Dy4MgS7 [Cm] by r²SCAN+rVV10 => bulk modulus B_0 81 GPa
Al (aluminium) by r2SCAN => mass per unit volume 2.82 g/cm3, energy above the convex hull of competing phases 1 meV per atom, cohesive energy (E_coh) 3.59 eV per atom, total density of states (TDOS) at E_F 0.37 per eV per atom [observed: density = 2.7 g/cm³ (fcc), cohesive energy = 3.36 eV per atom (sublimation energy)]
orthorhombic thulium cobaltite, (301) slab, NSP calculation by r²SCAN+U (remark: may be polar) => surface energy σ 2.10 J m⁻²
rhombohedral barium metatitanate, (12-32) slab by r2SCAN => surface energy σ 1.06 J m⁻²
Ac₄GeSe₃ [R-3m, No. 166] by r2SCAN => mass per unit volume 7.71 g/cm3, energy above the convex hull of competing phases 46 meV per atom, cohesive energy (E_coh) 5.08 eV per atom, total density of states (TDOS) at E_F 0.30 per eV per atom
niobium ruthenium boride NbRuB [Pmma, No. 51] by r2SCAN => magnetization M 0.00 μB per atom
NiSO₄ (nickelous sulfate) [Cmcm, No. 63] by r²SCAN+U (remark: without scattering by spins) => BTE-calculated LTC along the a axis at 300 K using r2SCAN+U 13.15 W/m·K, lattice thermal conductivity along the b axis at 300 K (BTE, r2SCAN+U) 9.55 W/m·K, κ_ph ∥ c (300 K, BTE, r2SCAN with Hubbard U) 9.43 W/m·K, largest principal value of the r2SCAN+U BTE lattice thermal conductivity tensor at 300 K 13.15 W/m·K, r2SCAN+U BTE mean phonon thermal conductivity at 300 K neglecting phonon-isotope scattering 10.91 W/m·K
MgAg2Zn [Fm-3m] by r²SCAN+rVV10 => shear elastic modulus 30 GPa, Young's modulus (Y) 81 GPa
Tm-Mn-Sn compound Tm₄Mn₄Sn₇ [I4/mmm, No. 139] by r2SCAN => mass per unit volume 8.63 g/cm3, energy above the convex hull of competing phases -12 meV per atom, total density of states (TDOS) at E_F 0.31 per eV per atom
BaSiN₂ [Cmce, No. 64], temperature: 300, mass of: Ba, mass: 40.0 by Boltzmann equation in r²SCAN, with Ba's mass set to 40 => directionally averaged κ_L at 300 K from the r2SCAN phonon BTE with one element's mass altered 9.60 W/m·K, lattice thermal conductivity along the most conductive direction at 300 K (BTE, r2SCAN, atomic mass of one element changed) 12.20 W/m·K, smallest principal component of the lattice thermal conductivity tensor at 300 K from the Boltzmann transport equation with r²SCAN and a modified mass for one element 5.61 W/m·K, lattice thermal conductivity anisotropy κ_max/κ_min at 300 K with one element's mass changed (BTE, r2SCAN) 2.17, isotopically pure average lattice thermal conductivity at 300 K (r2SCAN, BTE, one element's mass changed) 9.65 W/m·K, r²SCAN BTE mode-averaged phonon linewidth normalized by frequency at 300 K with mass substitution on one element 1.10 %
Pd3PtAl3Si [R3] by Meep, on r²SCAN => dense L/S contrast of the mask 97.1 %, reticle-induced offset in best focus between two pitches 5.3 nm
AgZnGaSe3 [Cm], temperature: 300 by Boltzmann equation in PET-MAD, on a structure that the potential relaxed and DFT didn't => average κ_L at 300 K (MLIP, BTE) 2.39 W/m·K, lattice thermal conductivity along the most conductive direction at 300 K from the Boltzmann transport equation with a machine-learned potential 2.57 W/m·K, min. principal κ_L (300 K, BTE, MLIP) 2.17 W/m·K, max-to-min anisotropy ratio of the phonon thermal conductivity at 300 K from BTE calculations with a machine-learned force field 1.18, MLIP-BTE average κ_lat at 300 K with no isotope scattering 2.41 W/m·K, mean frequency-normalised phonon linewidth at 300 K from MLIP-based Boltzmann transport 2.97 %
double perovskite Ba2ScNbO6 [Fm-3m], (100) surface by r2SCAN => surface energy σ 1.18 J m⁻²
zirconium iron germanide ZrFe₃Ge₂ [Pmmn, No. 59] by r2SCAN => mass per unit volume 7.61 g/cm3, energy above the convex hull of competing phases 55 meV per atom, cohesive energy (E_coh) 4.87 eV per atom, total density of states (TDOS) at E_F 0.50 per eV per atom
Sc-Mg-Ru compound Sc₃MgRu₂ [P4/mmm, No. 123] by r2SCAN => E_form -0.49 eV per atom
Th-Zr-Co compound ThZr₂Co₉ [R-3m, No. 166] by r2SCAN => magnetization M 0.86 μB per atom